Computed values

The initial uptake of RuO4 with no inhibitor on model W native-oxide surface (amorphous WO3, 4.1 OH sites/nm²) with respect to amorphous SiO2 (4.1 OH sites/nm²) (at 10 Pa precursor) was studied in transition-state theory on optB88-vdW//r2SCAN+rVV10 (no better than guessing on published processes) (remark: r2SCAN+rVV10 missed its lab check on sticking probabilities; first steps on ideal surfaces, not a film's selectivity; one patch of a glass that a learned potential made; the limits are for a further step that takes 1 s or no time; the slab has a lower form; this approach missed its lab check on selectivity; uptake on oxidised W may be too low), where its lower bound of log10 of the oxidized-W-to-SiO2 uptake-rate ratio at 150 °C equals -9.9, its lower bound of log10 of the oxidized-W-to-SiO2 uptake-rate ratio at 250 °C equals -10.2, its lower bound of log10 of the oxidized-W-to-SiO2 uptake-rate ratio at 350 °C equals -10.4, its upper limit of lg(R_W,ox/R_SiO2) at T = 150 °C equals 11.0, its upper limit of lg(R_W,ox/R_SiO2) at T = 250 °C equals 11.2 and its upper limit of lg(R_W,ox/R_SiO2) at T = 350 °C equals 11.4.